Crystal	Functional	Remark	Result
the gas-phase reaction SnMe3Br → SnMe2Br + Me	PBE0-D3(BJ)	-	Sn-L bond length in the reactant (L = leaving ligand, bound through C) 2.136 Å; overall Wiberg-Mayer bond order between the leaving ligand and the rest of the complex 0.88; inverse compliance constant of the breaking bond 218 N/m; q_Bader(leaving ligand) in the reactant -0.35 e; De (frozen fragment geometries) 325 kJ mol⁻¹
gas-phase reaction SnCl2(CO) → SnCl2 + CO	PBE0-D3(BJ)	a ligand is only loosely held	Sn-L bond length in the reactant (L = leaving ligand, bound through C) 2.808 Å; overall Wiberg-Mayer bond order between the leaving ligand and the rest of the complex 0.25; q_Bader(leaving ligand) in the reactant 0.02 e; De (frozen fragment geometries) 24 kJ mol⁻¹
gas-phase reaction SnH3Me → SnH3 + Me	PBE0-D3(BJ)	-	Sn-L bond length in the reactant (L = leaving ligand, bound through C) 2.140 Å; overall Wiberg-Mayer bond order between the leaving ligand and the rest of the complex 0.93; inverse compliance constant of the breaking bond 218 N/m; q_Bader(leaving ligand) in the reactant -0.36 e; De (frozen fragment geometries) 328 kJ mol⁻¹
the gas-phase reaction SnMe2 → SnMe + Me	PBE0-D3(BJ)	-	Sn-L bond length in the reactant (L = leaving ligand, bound through C) 2.190 Å; overall Wiberg-Mayer bond order between the leaving ligand and the rest of the complex 0.93; inverse compliance constant of the breaking bond 180 N/m; q_Bader(leaving ligand) in the reactant -0.45 e; De (frozen fragment geometries) 285 kJ mol⁻¹
gas-phase reaction SnMe4 → SnMe3 + Me	PBE0-D3(BJ)	-	Sn-L bond length in the reactant (L = leaving ligand, bound through C) 2.149 Å; overall Wiberg-Mayer bond order between the leaving ligand and the rest of the complex 0.88; inverse compliance constant of the breaking bond 212 N/m; q_Bader(leaving ligand) in the reactant -0.40 e; De (frozen fragment geometries) 333 kJ mol⁻¹